DFT results

| crystal | symmetry | case | method | remark | result |
|---|---|---|---|---|---|
| ordered Cd₀.₅Hg₀.₅I₂ | C2/m, monoclinic | - | RPBE | - | electron effective mass 0.47 electron masses |
| Co₅Ni₃Si₂Ge₂ | Pmm2, orthorhombic | - | PET-OMat-S (machine-learned potential) | - | lowest optical phonon at the zone centre (negative if imaginary) -92.48 cm⁻¹ |
| GeSi₂O₆ | C222, orthorhombic | - | GLLB-SC | - | electron effective mass 0.61 electron masses |
| ordered Sn₀.₁₂₅Ge₀.₂₅Si₀.₆₂₅ | P3m1, trigonal | -0.8% biaxial strain parallel to (0001) | PET-OMat-S (machine-learned potential) | - | volume 22.6 Å³ per atom |
| HfZr₂Nb₂N₅ | Cm, monoclinic | -1.5% axial strain in the [010] direction | GGA-PBEsol | - | volume 11.1 Å³ per atom |
| ordered Sn₀.₈Ge₀.₂Se₂ | P3̄m1, trigonal | -1.2% axial strain in the [11̄00] direction | PBE+D3(BJ) | - | lattice constant a 3.762 Å; lattice constant c 29.99 Å; density 5.998 g/cm³; mean distance to the nearest neighbour 2.683 Å; shortest distance from Se to its first shell of neighbours 2.606 Å; longest distance from Se to its first shell of neighbours 2.715 Å |
| ScBiSb₂Se₆ | - | nanosheet | WC | doubtful | ionization energy 5.86 eV |
| ordered Si₁.₅Ge₀.₅C | Cm, monoclinic | - | LDA | - | density of states within about 0.4 eV of the Fermi level 0.133 states/eV per atom |